Calculated properties

- Cd3ZnSSe3 (space group Amm2): HSE06 formation enthalpy -0.76 eV/atom